We ran DFT-HSE06 on Cl on O's site in monoclinic ZrO2 (space group P21/c) (charge 0, spin 1/2, on the O site with 3 Zr at a mean 2.09 Å, about C1 symmetry, nucleus: Zr with 7 O at 2.06 to 2.28 Å, 3.12 Å from the atom with the most spin) (remark: hardly checked against measurements for such a metal; much of the isotropic part may be the PAW potential's error; the isotropic part is numerically unsure by about 3 MHz; the orbital term is left out, and may be large; the isotropic part lacks core polarization) and found that its ⁹¹Zr principal hyperfine coupling constant of smallest magnitude is 17.7 MHz, its zirconium-91 principal hyperfine coupling (intermediate in magnitude) is 33.8 MHz and its largest-magnitude principal value of the ⁹¹Zr hyperfine tensor is 40.9 MHz.
We ran DFT-HSE06 on silicon substituting for hafnium in monoclinic ordered Hf₀.₅Zr₀.₅O₂ (space group Pc, No. 7) (polar orthorhombic phase, Hf and Zr in alternate (001) planes, charge +1, spin 1/2, about C1 symmetry, nucleus: Zr with 7 O at 2.10 to 2.22 Å, 2.14 Å from the atom with the most spin) (remark: the isotropic part is numerically unsure by about 3 MHz; the isotropic part lacks core polarization) and found that its ⁹¹Zr principal hyperfine coupling constant of smallest magnitude is 7.91 MHz, its zirconium-91 principal hyperfine coupling (intermediate in magnitude) is 8.88 MHz and its largest-magnitude principal value of the ⁹¹Zr hyperfine tensor is 9.90 MHz.